ZrAl (P4/mmm) | LDA | formation energy -0.47 eV/atom; vs observed: ZrAl (Cmcm): formation enthalpy = -85 kJ/mol
BaAl2Te4 (P4/nbm) | N12 | formation energy -0.80 eV/atom
K2Na2SSe (P4mm) | LDA | formation energy -1.16 eV/atom
CdZnO2 (P-4m2) | PBEsol | formation energy -1.23 eV/atom